gas-phase dissociative electron attachment e⁻ + ZnCl(hfac) → ZnCl + hfac⁻, hfac: hexafluoroacetylacetonato; r2SCAN-D4//ωB97X-D3(BJ) (remark: not checked against measurements); thermochemical threshold at 0 K 0.18 eV
O⁺ + Hf + 2e⁻ channel in the electron ionization of gas-phase HfO; PBE0-D3(BJ)//ωB97X-D3(BJ) (remark: not checked against measurements; includes a large, rough spin-orbit shift; an atom's spin-orbit lowering may be too small); thermochemical threshold at 0 K 21.99 eV
InGaZnO4 quenched into the amorphous state at 270 K ps⁻¹, 24 Zn atoms, non-defective cell, melt-quench realization 7; r²SCAN (remark: such values missed their lab check; a learned potential made the glass); absolute zinc-67 quadrupolar coupling C_Q averaged over all zinc atoms 19.1 MHz; mean abs(C_Q) of ⁶⁷Zn (15 sites, Zn–O CN = 4) 21.3 MHz; mean abs(C_Q) of ⁶⁷Zn (7 sites, Zn–O CN = 5) 14.0 MHz
the reaction Ru(Me-amd)2(CO)2* → Ru(CH3NC(CH3)NCH2)(Me-amd)(CO)2* + H* on Ru/Si-terminated CsCl-type RuSi(110), Me-amd: N,N'-dimethylacetamidinate; r2SCAN+rVV10//rev-vdW-DF2 (remark: this method puts whole depositions too far uphill); reaction energy with each species adsorbed separately -1.85 eV
Si-terminated C49 ZrSi2(110) with a flat, clean surface, cut with its top layer 0.52 Å above the next (Zr) layer, primitive surface cell; r²SCAN; change in the topmost interlayer distance, relative to its unrelaxed value -10.0 %
dissociative attachment process e + WCl3Br → Cl + WCl2Br⁻ in the gas phase; ωB97M-V//ωB97X-D3(BJ) (remark: not checked against measurements); thermochemical threshold at 0 K 1.87 eV
gas-phase reaction Al(CH2CHCH2)(CH3)2 → Al(CH3)2 + CH2CHCH2; a collision-limit estimate on PBE0-D3(BJ) with Lindemann falloff (remark: not checked against measurements); log10 of the upper-bound rate coefficient in s⁻¹ (300 °C, 100 Pa N2 buffer gas) -6.3
clean Pt(111), reaction BuPO3H2 → O2P(OH)Bu* + H* (by O-H scission; BuPO3H2 = butylphosphonic acid), surface cell area 1.07 nm²; optB88-vdW//r2SCAN+rVV10 (remark: r2SCAN+rVV10 missed its lab check on barriers; its electronic state is in doubt); activation energy Ea referenced to the adsorbed state 0.69 eV; transition-state energy referenced to the reactants at infinite separation -0.72 eV
Si(100)-(2×1) with two H atoms per dimer, one at each end, surface Si atom (bonded to H and 2 Si, and to Br of the adsorbate; level with the adsorbate-free surface's top heavy atom; one of 2 alike) beside reacted Br2 (split into 2 × Br (on Si)), θ = 0.85 nm⁻²; r2SCAN+rVV10 (remark: other products may be lower); r(Si-H) 1.48 angstrom; interatomic distance between bonded Si atoms 2.33 angstrom; Si–Br bond length to the adsorbate 2.24 angstrom
monoclinic HfO2 (P2_1/c, #14), defect pair of the hydrogen interstitial and fluorine on the oxygen site (H(i)–F(O)), charge 0, on the O site with 3 Hf at 2.04 to 2.14 Å, atom: O with 4 Hf at 2.07 to 2.27 Å, 3.9 Å from the defect; r2SCAN ΔSCF (remark: such values missed their lab check); O 1s core-level shift relative to the same site in the perfect crystal 0.27 eV; O 1s core-level binding energy shift relative to the average over O sites in the perfect crystal 0.51 eV; initial-state term of ΔEB(O 1s) (defective minus perfect crystal, same site) 0.25 eV; final-state term of the O 1s CLS (referenced to the equivalent site in the defect-free bulk) 0.02 eV
breakdown of CC(O)O already adsorbed on rhodium (211) into CO2* and adsorbed C; r2SCAN+rVV10//rev-vdW-DF2 (remark: not checked against measurements; the slab's lower magnetic state isn't used); reaction energy with each species adsorbed separately -0.57 eV
gas-phase dissociative ionization e⁻ + Ta(OMe)3 → Ta(OMe)2⁺ + OCH3 + 2 e⁻; B2GP-PLYP-D3(BJ)//ωB97X-D3(BJ) (remark: not checked against measurements; a ground state's spin is unsure); thermochemical threshold at 0 K 11.42 eV
low quartz (SiO2), defect pair of nitrogen on the oxygen site and magnesium on the silicon site (N(O)–Mg(Si)), charge 0, spin 1/2, about C1 symmetry, nucleus: O with 1 N at 1.34 Å and 1 Si at 1.71 Å, 1.34 Å from the atom with the most spin; HSE; ¹⁷O HFC principal value Aii (lowest in magnitude) 8.41 MHz; principal component of A(¹⁷O) with the second-largest magnitude 10.4 MHz; largest-magnitude principal value of the ¹⁷O hyperfine tensor -105 MHz; A_iso^core(¹⁷O) 30.1 MHz
Al-decorated (21-31) twin boundary in hcp Ru, on the Ru site under the strongest compression, 1 solute/0.93 nm²; r²SCAN (remark: this method missed its lab check); energy of the segregated solute minus that of the solute on a substitutional site in bulk Ru -0.21 eV
pristine RuAl(110), surface Ru atom (bonded to 6 Al and 4 Ru, and to S of the adsorbate; 0.1 Å above the adsorbate-free surface's top heavy atom; one of 2 alike) beside intact adsorbed H2S, θ = 1.00 nm⁻²; r2SCAN ΔSCF on r2SCAN+rVV10 geometries (remark: its lab check passed, but had no case like this; at best metastable, as a reacted form is lower); XPS chemical shift of Ru 3d5/2 from the substrate component 0.18 eV; Ru 3d5/2 initial-state shift vs. the substrate line 0.25 eV; final-state component of the Ru 3d5/2 CLS (referenced to the substrate line) -0.07 eV
a-BN with sp² hybridization, one Kr atom, transition state at a single cell's bottleneck: centre to nearest atom of the empty glass 2.07 Å, ring composition 9 B and 9 N, shortest guest–glass separation Kr···N 2.60 Å; r2SCAN+rVV10 (remark: the glass is a bond-switching model; bonds of the glass change); Kr Bader charge 0.00 e; maximum displacement magnitude among the glass matrix atoms 0.53 angstrom; glass strain energy 1.07 eV
reaction MoH2(Cp)* → MoH(Cp)* + H* on Mo(110); harmonic transition-state theory on optB88-vdW//rev-vdW-DF2 (remark: the same calculation in rev-vdW-DF2 missed its lab check on barriers); base-10 logarithm of the forward reaction rate constant in s⁻¹ at 200 °C 9.8; base-10 logarithm of the forward reaction rate constant in s⁻¹ at 300 °C 10.5; base-10 logarithm of the forward reaction rate constant in s⁻¹ at 400 °C 10.9; log10(k_rev/s⁻¹) at 300 °C, per site at unit coverages 9.7
Er-doped wurtzite GaN with Er on 41.7% of cation sites, zero pressure, one Ga28Er20N48 SQS, single-domain state; HSE (remark: not checked against measurements); stress-form piezoelectric constant (e33) 1.86 C/m2; stress-form piezoelectric constant (e31) -0.58 C/m2; stress-form piezoelectric constant (e15) -0.29 C/m2; e31,f -1.71 C/m2
a-InGaZnO (In:Ga:Zn = 2:1:2), Zn atom (bonded to 4 O at 1.90 to 2.23 Å), non-defective cell, melt-quench realization 1; LAK on r2SCAN geometries (remark: such values missed their lab check; a learned potential made the glass); nuclear quadrupole coupling constant C_Q of ⁶⁷Zn 35.3 MHz
SiH4 on Cl- and NH-terminated β-Si3N4(0001) (6.0 and 6.0 per nm², respectively), non-dissociative adsorption, θ = 0.67 nm⁻²; ωB97M-V//r2SCAN+rVV10 (remark: not checked against measurements); adsorption energy E_ads (negative = exothermic) -0.17 eV
Ge-doped polar orthorhombic Hf0.5Zr0.5O2 (Pca2₁) with Ge on 6.25% of cation sites, (001) film, in-plane biaxial strain -2%, a single quasi-random Hf15Zr15Ge2O64 configuration; LDA (remark: not checked against measurements); tr(ε^S)/3 (static, relative) 22.0; out-of-plane static relative permittivity of the film, strain-clamped 24.4; mean electronic dielectric constant 5.31; static dielectric constant along the long a axis at fixed strain 18.4; ε22(0), electronic plus ionic, at fixed strain 23.0; static dielectric constant along the polar c axis at fixed strain 24.4
NiSi2 (Fm-3m, #225), interstitial nickel (Ni(i)); r²SCAN (remark: not checked against measurements); migration volume 5.3 Å³; magnitude of the imaginary frequency at the saddle point 2.1 THz
Sr2Rh5B4 (Fmmm), r2SCAN structure, axes a < b < c; PBEsol + Boltzmann transport with a constant mean free path (remark: the same calculation in r2SCAN missed its lab check); effective carrier density derived from the magnitude of the averaged Hall coefficient at 295 K 1.41 ×10²² cm⁻³; μH/λ at 295 K (mean free path λ in nm) 2.31 cm²/(V s)
Si–Ge oxidation reaction between HO2⁻ and the Si(GeH3)2F–GeH3 molecular cluster model of SiGe in aqueous solution, 1 M etchant, +3 explicit H2O, multi-step oxidation; ωB97M-V/SMD//B3LYP-D4 (remark: this method missed its lab check; no saddle was found, so a constrained structure stands in for it); electronic energy of transition state 1 (silicon–oxygen bond formation) referenced to the infinitely separated reactants -28.3 kJ mol⁻¹
IrCl3⁻ + Br dissociation channel of isolated IrCl3Br⁻; ωB97M-V//ωB97X-D3(BJ) (remark: not checked against measurements; includes a large, rough spin-orbit shift; a ground state's spin is unsure); reaction energy for dissociation at 0 K 2.76 eV
the aqueous cleavage of the Si-N bond of Si(NH2)2F-NHSiH3 (a cluster model of silicon nitride) by H3PO4, 3 further explicit waters, etchant at 1 mol/L, associative path; LC-ωPBE-D3(BJ)/SMD//B3LYP-D4 (remark: this method missed its lab check); free energy of adduct intermediate IM3 with respect to the isolated reactants at 25 °C -60.1 kJ mol⁻¹; Gibbs energy ΔG of the 3-fold H-transfer transition state TS4 referenced to the separate reactants at 25 °C -60.3 kJ mol⁻¹; G_rel of the 4th intermediate (adduct, 25 °C, separated reactants as reference) -102.9 kJ mol⁻¹; relative Gibbs energy of transition state 5 (Si–N scission, 25 °C, separated reactants = 0) -70.0 kJ mol⁻¹; ΔG of the product complex vs. separated reactants (25 °C) -95.1 kJ mol⁻¹
gas-phase reaction BMe2(Me-amd) → BMe(Me-amd) + Me, Me-amd: N,N'-dimethylacetamidinato; a collision-limit estimate on ωB97M(2)//PBE0-D3(BJ) (remark: not checked against measurements); common logarithm of an upper bound on the high-pressure-limit rate constant in s⁻¹ at 200 °C -19.1; common logarithm of an upper bound on the high-pressure-limit rate constant in s⁻¹ at 300 °C -12.5; common logarithm of an upper bound on the high-pressure-limit rate constant in s⁻¹ at 400 °C -7.8
ScAl3 (Pm-3m, #221), 1/2[110](001) slip, interplanar spacing 2.04 Å at the slip plane; r²SCAN; length of the slip vector, b 2.890 angstrom
the reaction CH3* → CH2* + H* on Co/Si-terminated CoSi(100); rev-vdW-DF2; r(C···H) of the scissile bond in the transition structure 1.79 angstrom; imaginary frequency of the transition state (magnitude, rigid slab) 645 cm-1; Bader charge on the adsorbate in the transition state (net) -0.85 e; change in forward activation energy on including zero-point energy -0.11 eV
defective α-AlF3(01-12) surface with one AlF3 added as an ad-unit, reaction Al* + 3 F* + SiBr4(g) → AlF2Br(g) + SiFBr3(g) at the added Al atom (originally bonded to 5 F), 1.92 nm² supercell; rev-vdW-DF2//r2SCAN+rVV10 (remark: r2SCAN+rVV10 missed its lab check on which materials etch); overall energy of reaction per atom etched 2.62 eV
amorphous In-Ga-Zn oxide (In:Ga:Zn = 1:3:2), Ga atom (neighbours O at 1.85, 1.87, 1.92, 2.01 and 2.07 Å; nearest metal Ga at 2.80 Å; 5.24 Å from the defect) at an O vacancy (charge +1; the missing O was bonded to 2 In, 1 Ga and 1 Zn; nearest metals In at 2.0 Å, In at 2.0 Å, Ga at 2.2 Å, Zn at 2.5 Å and Zn at 3.6 Å); r²SCAN (remark: a learned potential made the glass; this form is never the stable one in HSE06); s contribution to the local spin moment in the PAW sphere 0.003 electrons; spin-up minus spin-down p occupancy of the atom's PAW sphere 0.002 electrons; net spin of d character in the atom's projector augmented-wave sphere 0.001 electrons
NiNbP (Pnma, #62), relaxed using the r2SCAN functional, b the shortest axis and c the longest; GGA-PBEsol; ρ₀λ product along a (constant mean free path approximation) 38.9 ×10⁻¹⁶ Ω m²; resistivity–mean free path product for transport along b, constant-λ approximation 42.3 ×10⁻¹⁶ Ω m²; ρ₀λ product along c (constant mean free path approximation) 33.4 ×10⁻¹⁶ Ω m²; ρ0λ from the directionally averaged conductivity in the constant-mean-free-path approximation 37.9 ×10⁻¹⁶ Ω m²